Computed values

## Sc3As2Se (P6_3/mmc, #194)
PET-OMat-S (machine-learned potential) results
elastic stiffness coefficient c44: 62.83 GPa
Poisson's ratio (Voigt–Reuss–Hill average): 0.236
polycrystalline longitudinal sound velocity: 5.532 km/s
vt (polycrystal): 3.254 km/s
θD from the mean sound velocity: 390.4 K

## CaCu2Zn3O6 (P31m)
MACE-MPA-0 (machine-learned potential) results
elastic stiffness coefficient c44: 13.73 GPa
Poisson's ratio (Voigt–Reuss–Hill average): 0.421
polycrystalline longitudinal sound velocity: 5.272 km/s
vt (polycrystal): 1.947 km/s
θD from the mean sound velocity: 280.1 K

## GaAl6Sb4As3 (R3m, #160)
PET-MAD-S 1.6 (machine-learned potential) results
elastic stiffness coefficient c44: 29.40 GPa
Poisson's ratio (Voigt–Reuss–Hill average): 0.262
empirically estimated Vickers hardness: 4.889 GPa
polycrystalline longitudinal sound velocity: 4.879 km/s
vt (polycrystal): 2.771 km/s
θD from the mean sound velocity: 307.5 K

## Fe6ZnGe (P4/mmm)
PET-OMat-S (machine-learned potential) results
elastic stiffness coefficient c44: 105.7 GPa
Poisson's ratio (Voigt–Reuss–Hill average): 0.322

## La2NiSi3 (P-62m, #189)
PET-OMat-S (machine-learned potential) results
elastic stiffness coefficient c44: 33.00 GPa
Poisson's ratio (Voigt–Reuss–Hill average): 0.339
polycrystalline longitudinal sound velocity: 4.539 km/s
vt (polycrystal): 2.239 km/s
θD from the mean sound velocity: 272.7 K

## Ir2RhCo4Ni (P4/mmm, #123)
DFT-r2SCAN results
remark: doubtful
elastic stiffness coefficient c44: 146.8 GPa
orbital contribution to the magnetic moment of the most magnetic element: 0.095 μ_B
Poisson's ratio (Voigt–Reuss–Hill average): 0.306
polycrystalline longitudinal sound velocity: 5.307 km/s
vt (polycrystal): 2.807 km/s
θD from the mean sound velocity: 403.8 K

## Co2WAl3 (P-4m2, #115)
MACE-MPA-0 (machine-learned potential) results
elastic stiffness coefficient c44: 38.89 GPa
Poisson's ratio (Voigt–Reuss–Hill average): 0.331
polycrystalline longitudinal sound velocity: 5.554 km/s
vt (polycrystal): 2.790 km/s
θD from the mean sound velocity: 376.3 K

## CoAgCu2Al6 (P3m1)
PET-OMat-S (machine-learned potential) results
elastic stiffness coefficient c44: 54.29 GPa
Poisson's ratio (Voigt–Reuss–Hill average): 0.274
polycrystalline longitudinal sound velocity: 6.067 km/s
vt (polycrystal): 3.388 km/s
θD from the mean sound velocity: 453.2 K

## Fe2Zn3Ge (P6_3/mmc, #194)
SevenNet-l3i5 (machine-learned potential) results
elastic stiffness coefficient c44: 10.76 GPa
Poisson's ratio (Voigt–Reuss–Hill average): 0.428
polycrystalline longitudinal sound velocity: 4.784 km/s
vt (polycrystal): 1.699 km/s
θD from the mean sound velocity: 238.6 K

## Ti4Ni3 (P6/mmm, #191)
MACE-MPA-0 (machine-learned potential) results
elastic stiffness coefficient c44: 41.04 GPa
Poisson's ratio (Voigt–Reuss–Hill average): 0.333
polycrystalline longitudinal sound velocity: 5.942 km/s
vt (polycrystal): 2.973 km/s
θD from the mean sound velocity: 413.9 K

## HgAl8 (I4/mmm, #139)
PET-MAD-S 1.6 (machine-learned potential) results
elastic stiffness coefficient c44: 26.06 GPa
Poisson's ratio (Voigt–Reuss–Hill average): 0.362
polycrystalline longitudinal sound velocity: 4.965 km/s
vt (polycrystal): 2.311 km/s
θD from the mean sound velocity: 303.2 K

## Ga3In4As4Sb3 (R3m, #160)
MACE-MPA-0 (machine-learned potential) results
elastic stiffness coefficient c44: 18.88 GPa
Poisson's ratio (Voigt–Reuss–Hill average): 0.302
empirically estimated Vickers hardness: 3.324 GPa
polycrystalline longitudinal sound velocity: 3.818 km/s
vt (polycrystal): 2.034 km/s
θD from the mean sound velocity: 218.4 K

## NaLaSn2O6 (P4/mmm, #123)
MACE-MPA-0 (machine-learned potential) results
elastic stiffness coefficient c44: 61.92 GPa
Poisson's ratio (Voigt–Reuss–Hill average): 0.290
polycrystalline longitudinal sound velocity: 6.471 km/s
vt (polycrystal): 3.522 km/s
θD from the mean sound velocity: 490.1 K

## CsCl-type PdIn
DFT-PBEsol results
elastic stiffness coefficient c44: 56.92 GPa
Poisson's ratio (Voigt–Reuss–Hill average): 0.387
polycrystalline longitudinal sound velocity: 4.116 km/s
vt (polycrystal): 1.766 km/s
θD from the mean sound velocity: 230.5 K

## La4Ni6Au2SiGe7 (I-42m, #121)
SevenNet-0 (machine-learned potential) results
elastic stiffness coefficient c44: 33.82 GPa
Poisson's ratio (Voigt–Reuss–Hill average): 0.379
polycrystalline longitudinal sound velocity: 4.192 km/s
vt (polycrystal): 1.849 km/s
θD from the mean sound velocity: 236.7 K

## Co4Al3Si (R3)
PET-OMat-S (machine-learned potential) results
elastic stiffness coefficient c44: 83.97 GPa
Poisson's ratio (Voigt–Reuss–Hill average): 0.290
polycrystalline longitudinal sound velocity: 6.822 km/s
vt (polycrystal): 3.710 km/s
θD from the mean sound velocity: 542.0 K